DFT results

orthorhombic Li2NiSiO4 in Pmn21, no. 31
functional: r²SCAN+U, at 0 K, by one route
spontaneous polarization: 88.2 μC/cm2